monoclinic Hf2Te11 [C2/m, no. 12], element: Te by r²SCAN, with a core hole → site-averaged tellurium 3d5/2 XPS binding energy calculated with a core hole 572.38 eV, ΔE_B of Te 3d5/2 (max − min over sites) 0.50 eV